Simulation summary

- Cu₂LaZn₄ (I4/mmm, tetragonal): r²SCAN real part of the dielectric constant at a wavelength of 633 nm -4.8, optical dielectric constant (imaginary part, 633 nm) 23
- Au₅Ca₂Pd₅ (Pmmm, orthorhombic): r²SCAN real part of the dielectric constant at a wavelength of 633 nm -6.2, optical dielectric constant (imaginary part, 633 nm) 20